DFT results

Compound; Symmetry; Case; Method; Seebeck coefficient at 300 K (doping 1e+18 per cm³) [μV/K]; Seebeck coefficient at 300 K (doping 1e+19 per cm³) [μV/K]; Seebeck coefficient at 300 K (doping 1e+20 per cm³) [μV/K]
La2Ag2Ti3O10; I4/mmm; electrons; HSE06+SOC; -466; -267; -80